Task: estimate the PET-OMat-S (machine-learned potential) result for the (11-20) surface of In2GaAlN4 (space group P3m1, no. 156) (5.1 Å film).
Answer: surface energy γ 1.39 J/m2

Q: What does rigid-ion Morse (force field) give for the (100) surface of tetragonal SrTiO3 (space group I4/mcm) (10.9 Å film) (remark: doubtful)?
A: The surface energy γ is 1.66 J/m2.

Q: What does DFT-PBEsol give for the (11-20) surface of TaNbC2 (space group R-3m) (9.4 Å film)?
A: The surface energy γ is 3.47 J/m2.

Q: What does MACE-MPA-0+D3(BJ) (machine-learned potential) give for the (001) surface of HT-clinoenstatite magnesium metasilicate (9.8 Å film)?
A: The surface energy γ is 1.33 J/m2.

Task: estimate the AM05 result for the (001) surface of B32 sodium thallide (11.2 Å film) (remark: doubtful: it includes the strain energy of another functional's geometry).
Answer: surface energy γ 0.37 J/m2

Q: What does DFT-PBEsol give for the (110) surface of LiAgCl2 (space group P4/mmm, no. 123) (8.0 Å film)?
A: The surface energy γ is 0.16 J/m2.

Q: What does PET-OMat-S (machine-learned potential) give for the (001) surface of ThPd (space group Pnma, no. 62) (11.6 Å film)?
A: The surface energy γ is 1.27 J/m2.

Q: What does DFT (LDA) give for the (10-10) surface of TiO (space group P-62m) (11.6 Å film) (remark: doubtful: it includes the strain energy of another functional's geometry)?
A: The surface energy γ is 2.41 J/m2.

Task: estimate the DFT-PBEsol result for the (11-20) surface of WC-type molybdenum monophosphide (8.0 Å film).
Answer: surface energy γ 2.74 J/m2

Task: estimate the PET-OMat-S (machine-learned potential) result for the (110) surface of zinc-blende cadmium(II) telluride (4.7 Å film).
Answer: surface energy γ 0.16 J/m2

Q: What does DFT-PBEsol give for the (001) surface of Nb2MoSi6 (space group C222, no. 21) (13.1 Å film)?
A: The surface energy γ is 2.38 J/m2.

Task: estimate the DFT-PBEsol result for the (11-20) surface of lithium calcium hexafluoroaluminate (space group P312, no. 149) (5.0 Å film).
Answer: surface energy γ 0.71 J/m2

Q: What does DFT (LDA) give for the (010) surface of LiMg2Sn (space group Cm, no. 8) (10.0 Å film)?
A: The surface energy γ is 0.66 J/m2.

Task: estimate the DFT-PBE result for the (110) surface of LaIrP (space group I4_1md, no. 109) (7.3 Å film) (remark: doubtful: it includes the strain energy of another functional's geometry).
Answer: surface energy γ 1.20 J/m2

Task: estimate the r2SCAN+SOC result for the (11-20) surface of SnCdSeTe (space group R3m, no. 160) (8.7 Å film) (remark: doubtful: it includes the strain energy of another functional's geometry).
Answer: surface energy γ 0.21 J/m2

Q: What does rev-vdW-DF2 give for the (100) surface of Mo3Ag2 (space group C2/m) (13.6 Å film) (remark: doubtful: it includes the strain energy of another functional's geometry)?
A: The surface energy γ is 2.77 J/m2.

Task: estimate the MACE-MPA-0 (machine-learned potential) result for the (001) surface of CrB-type vanadium monoboride (8.9 Å film).
Answer: surface energy γ 3.86 J/m2

Q: What does DFT-PBE give for the (010) surface of monoclinic HfO2 (space group P21/c) (5.2 Å film)?
A: The surface energy γ is 2.39 J/m2.

Q: What does DFT-PBEsol give for the (010) surface of HfTiN (space group Cmmm, no. 65) (3.8 Å film) (remark: doubtful: it includes the strain energy of another functional's geometry)?
A: The surface energy γ is 2.87 J/m2.

In experiments on Al2O3 (phase not stated), the mean surface energy is 0.905 J/m² (face).
Task: estimate the DFT-PBEsol result for the (001) surface of θ-aluminium oxide (space group C2/m, no. 12) (5.5 Å film).
Answer: surface energy γ 1.13 J/m2

Q: What does DFT (r2SCAN) give for the (0001) surface of tin(IV) oxide (space group P3_221, no. 154) (12.5 Å film)?
A: The surface energy γ is 0.44 J/m2.

Task: estimate the MACE-MPA-0 (machine-learned potential) result for the (010) surface of FeNiB (space group Ima2, no. 46) (7.5 Å film).
Answer: surface energy γ 3.04 J/m2

Q: What does DFT-PBEsol give for the (110) surface of CsCl-type ScAg (9.7 Å film) (remark: doubtful: it includes the strain energy of another functional's geometry)?
A: The surface energy γ is 1.30 J/m2.

Q: What does DFT-PBE give for the (010) surface of TaW3Ag (space group Cm, no. 8) (6.8 Å film)?
A: The surface energy γ is 2.52 J/m2.

Task: estimate the DFT-PBEsol result for the (010) surface of CoFe (space group Cmmm, no. 65) (11.9 Å film).
Answer: surface energy γ 2.63 J/m2

Task: estimate the PET-MAD-S 1.6 (machine-learned potential) result for the (100) surface of LaCuAl3 (space group I4mm, no. 107) (8.5 Å film).
Answer: surface energy γ 1.32 J/m2

Task: estimate the DFT-PBE result for the (11-20) surface of Co2PtNi2 (space group R3m) (5.1 Å film) (remark: doubtful: it includes the strain energy of another functional's geometry).
Answer: surface energy γ 2.42 J/m2

Task: estimate the DFT-PBEsol result for the (11-20) surface of Sn3SSeTe (space group P3m1) (4.2 Å film).
Answer: surface energy γ 0.23 J/m2

Q: What does SevenNet-0 (machine-learned potential) give for the (110) surface of magnesium carbonate (space group Pnma, no. 62) (7.0 Å film)?
A: The surface energy γ is 0.64 J/m2.

Task: estimate the PET-OMat-S (machine-learned potential) result for the (11-20) surface of Si3CGe2 (space group P3m1, no. 156) (3.6 Å film).
Answer: surface energy γ 0.53 J/m2

Task: estimate the DFT-PBEsol result for the (100) surface of In2TeS (space group Pmn2_1, no. 31) (4.2 Å film).
Answer: surface energy γ 0.15 J/m2

Q: What does MACE-MPA-0 (machine-learned potential) give for the (100) surface of TiMn2Sn (space group Ama2, no. 40) (4.4 Å film)?
A: The surface energy γ is 1.22 J/m2.